Computed values

1. Zn3Ag3Al2 in P-62m: LAK (remark: doubtful: it includes the strain energy of another functional's geometry) energy of formation 0.1 eV/atom
2. BaSeBr in No. 71: SevenNet-0 (machine-learned potential) energy of formation -1.9 eV/atom
3. BiSb₃Se₆ in No. 8: LDA (remark: doubtful: it includes the strain energy of another functional's geometry) energy of formation -0.2 eV/atom
4. SnCd₄S₅ in No. 139: r2SCAN+SOC energy of formation -0.7 eV/atom
5. Mg3Cd2ZnSe6 in P-4m2: SCAN+rVV10 (remark: doubtful: it includes the strain energy of another functional's geometry) energy of formation -1.1 eV/atom
6. SnHg₂SiAs₄ in No. 82: LDA energy of formation 0.0 eV/atom
7. Li2CdSnBr6 in R3: r2SCAN+D3(BJ) (remark: doubtful: it includes the strain energy of another functional's geometry) energy of formation -1.4 eV/atom
8. SnSc₂N in No. 166: HSE06 (remark: doubtful: it includes the strain energy of another functional's geometry) energy of formation -1.4 eV/atom
9. InPt₂Y in No. 225: WC (remark: doubtful: it includes the strain energy of another functional's geometry) energy of formation -0.9 eV/atom
10. KGaH2 in Cmcm: HSE06 energy of formation -0.3 eV/atom
11. RuTa₂Ti in No. 139: GAM energy of formation -0.3 eV/atom
12. ZnCd₄SeTe₄ in No. 119: PET-OMAD-S (machine-learned potential) energy of formation -0.4 eV/atom